We ran RS-DDH on Na substituting for Rb in RbKPdBr4 [Pmmm] (1 in 8) and found that its computed largest spacing between adjacent energy levels near the Fermi level is 4.040 eV and its computed energy of the lowest unoccupied state relative to the highest occupied state is 4.040 eV.
We ran HISS on gray antimony (Sb) and found that its electronic density of states near the Fermi level (within about 0.4 eV) is 0.103 states/eV per atom.
When Al substituting for Ga (next to 4 Cu, 9 Ga and 1 Sc) in ScCu5Ga7 [Cm] (1 in 14) is calculated with r2SCAN+SOC (remark: doubtful: it includes the strain energy of another functional's geometry), the substitution energy E_sub is -0.10 eV.
We ran PBEsol+DMFT on a neutral La vacancy defect (Vac_La) in LaCo [No. 194] (supercell of 32 atoms) and found that its largest long-lived d-shell local moment in the paramagnetic state is 0.456 μ_B and its largest instantaneous d-electron local moment is 1.500 μ_B.
When SrMg₂Au [No. 63] is calculated with r²SCAN, the electronic density of states near the Fermi level (within about 0.4 eV) is 0.511 states/eV per atom.
We ran HSE on the (110) Ti₂Ni₂AlBi surface [No. 122] (10.3 Å slab) and found that its computed electronic band gap is 0.34 eV.
When Bi substituting for In in In2Si2O7 [Fd-3m] (1 in 8) is calculated with GGA-PBEsol, the substitution energy E_sub is 1.60 eV.
We ran GGA-PBEsol on the (001) In₂HfO₅ surface [No. 63] (16.1 Å slab) and found that its E_surf is 1.10 J m-2.
When a (100) film of FePt₂Ni₈ (film thickness ~12 Å, plane indexed on the ordered lattice, Co replacing the outermost Pt atoms) is calculated with AM05, the work function φ is 3.92 eV.
We ran rev-vdW-DF2 on the (100) Ti₄Al surface [No. 74] (4.4 Å slab) and found that its work function φ is 4.04 eV.
We ran HSE on the (101) Mg₄YPt₅ surface [No. 123] (9.8 Å slab) and found that its work function φ is 3.80 eV.
When the (100) TiCoNi₂Si₂ surface [No. 11] (11.4 Å slab) is calculated with LDA, the computed electronic band gap is 0.00 eV.
When a neutral Cd vacancy (site 7 of 7) in Cd7S3SeTe3 [R3m] (42-atom cell) is calculated with HSE (remark: doubtful: the moment doesn't fit the electron count, so bands are partly filled on this k-mesh), the computed largest spacing between adjacent energy levels near the Fermi level is 1.069 eV, the computed energy of the lowest unoccupied state relative to the highest occupied state is 0.000 eV, the net magnetic moment of the simulation cell (spin only) is 1 μ_B and the largest local spin magnetic moment μ_spin is 0.261 μ_B.
When CaMg₂Au₂ [No. 123] is calculated with HSE, the electronic density of states near the Fermi level (within about 0.4 eV) is 0.388 states/eV per atom.
When the (110) MgC₂ surface [No. 136] (8.3 Å slab) is calculated with HISS, the valence band maximum below the vacuum level is 7.70 eV.
When As replacing S (As_S) (site 1 of 3) in Ba₂HfS₄ [No. 11] (1 of 16 replaced) is calculated with HISS (remark: doubtful), the computed largest spacing between adjacent energy levels near the Fermi level is 1.525 eV.
We ran PET-MAD-S 1.6 (machine-learned potential) on HfZr2Ti4N7 [R3m] and found that its Voigt–Reuss–Hill shear modulus is 145.2 GPa, its modulus of elasticity (Hill average) is 360.2 GPa, its elastic tensor component C11 is 405.1 GPa, its elastic tensor component C12 is 119.6 GPa, its elastic tensor component C13 is 159.9 GPa and its elastic tensor component C33 is 393.1 GPa.
We ran r²SCAN on Cd replacing In (Cd_In) in BaMgPt₂In [No. 119] (1 of 5 replaced) and found that its electronic density of states near the Fermi level (within about 0.4 eV) is 0.443 states/eV per atom.
We ran rVV10 on a sheet of BiSbSe₂Te [No. 11] (layer count 2) and found that its valence band maximum below the vacuum level is 5.53 eV.
We ran HSE on Na2Li2ZrS3O [Cm] and found that its V/N is 17.8 A^3/atom.
When Nb replacing Ti (Nb_Ti) in Hf₂ZrTiO₈ [No. 111] (1 of 4 replaced) is calculated with r²SCAN, the net magnetic moment of the simulation cell (spin only) is 1 μ_B and the largest local spin magnetic moment μ_spin is 0.537 μ_B.
We ran r2SCAN+D3(BJ)-ATM on TiAg₂Cu₃Al₄ [No. 8] and found that its V/N is 15.0 A^3/atom.
When Ta2CrFeRu2 [C2/m] is calculated with SevenNet-l3i5 (machine-learned potential), the bulk modulus B0 is 202 GPa.
When a (0001) film of FeCo₄ (parent-cubic {111} orientation, thickness of about 8 Å, with replacement of the outermost cobalt by nickel) is calculated with r²SCAN, the net magnetization is 1.81 μB per atom.